[r2SCAN+rVV10] Al₂TaBiO₈ (space group P2) (remark: doubtful: it includes the strain energy of another functional's geometry): formation energy = -2.64 eV per atom
[DFT-PBE] WSn₃S₈ (space group R3̄m), -1.6% biaxial strain in the (0001) plane: volume = 23.6 Å³ per atom